Calculated properties

With MACE-MPA-0 (machine-learned potential), we obtain for ZrTaV2O6 (space group R3) a volume of 12.0 Å³/atom.

Calculations on MoPd4 (space group I4/m) (+1% biaxial strain in the (001) plane) with PBEsol+DMFT yield a largest lasting moment of a d shell in the paramagnet of 0.361 μB, a largest instantaneous moment of a d shell of 1.904 μB and a mass enhancement of the quasiparticles of 1.227.

Calculations on V11Fe (space group Immm) with DFT-PBEsol yield an elastic Debye temperature of 375.2 K.

With DFT-r2SCAN, we obtain for Ag2Zn2AlGaSe6 (space group P1) (-3% uniaxial strain along [010]) a hole mass (harmonic mean over directions) of 0.855 m_e, an energy relative to the unstrained cell of 4.204 meV/atom and a uniaxial stress, positive in tension of -1.806 GPa.

Calculations on Zr6IrCo (space group I4/mmm) with MACE-MPA-0 (machine-learned potential) yield a shear modulus (Hill average) of 36.27 GPa, a Young's modulus (Hill average) of 98.97 GPa, an elastic constant C11 of 152.8 GPa, an elastic constant C12 of 107.1 GPa, an elastic constant C13 of 105.0 GPa and an elastic constant C33 of 153.5 GPa.

With TASK, we obtain for Ta5W3 (space group P4/mmm) (-2.4% uniaxial strain along [001], other dimensions held) a density of states within about 0.2 eV of the Fermi level of 0.797 states/eV per atom.

With DFT (LDA), we obtain for Al4B2N4AsP (space group Cm) a hole mass (harmonic mean over directions) of 0.420 m_e.

Calculations on PbCd2STe2 (space group Imm2) with DFT-PBEsol yield a volume of 34.3 Å³/atom.

Calculations on TaCoGe2 (space group P4/nmm) with SevenNet-0 (machine-learned potential) yield a formation energy of -0.36 eV/atom.

With BEEF-vdW, we obtain for NaRhS2 (space group R3m) a bulk modulus of 69 GPa.

Calculations on KVSe2O8 (space group C2/m) (on the lattice of KVS2O8) with sX-LDA yield a net magnetic moment of 0.17 μB/atom.

Calculations on SrYAgSe3 (space group Cmcm) with DFT-HSE06 yield a calculated band gap of 2.24 eV.

With vdW-DF-C09, we obtain for epsilon-Ag3Sn (space group Pmmn) (+1% biaxial strain in the (100) plane) a density of states within about 0.2 eV of the Fermi level of 0.287 states/eV per atom.

Calculations on Y2Pb (space group P4/nmm) with PET-MAD-S 1.6 (machine-learned potential) yield a shear modulus (Hill average) of 33.65 GPa, a Young's modulus (Hill average) of 84.67 GPa, an elastic constant C11 of 90.49 GPa, an elastic constant C12 of 45.85 GPa, an elastic constant C13 of 28.70 GPa and an elastic constant C33 of 141.5 GPa.

With mBEEF, we obtain for AuCd-type NbPt a calculated band gap of 0.00 eV. When NbPt (phase not stated) is measured, the band gap is 0 eV (a metal, no gap).

With RPA@r²SCAN, we obtain for GaSnBi2 (space group Fm-3m) a formation energy of 0.16 eV/atom.